* amorphous InGaZnO4, O atom (neighbours Ga at 1.85 Å (which has 4 O), Ga at 1.85 Å (3 O), In at 2.14 Å (5 O); 2.66 Å from the defect) at an O vacancy (charge +1; the missing O was bonded to 1 In, 1 Ga and 1 Zn; nearest metals Zn at 1.9 Å, Ga at 2.0 Å, In at 2.6 Å, Ga at 2.6 Å and In at 2.9 Å): DFT (r2SCAN) (remark: a learned potential made the glass; it may ionize in a larger cell; this form is never the stable one in HSE06) net s spin on the atom (in its PAW sphere) 0.006 electrons, net p spin on the atom (in its PAW sphere) 0.047 electrons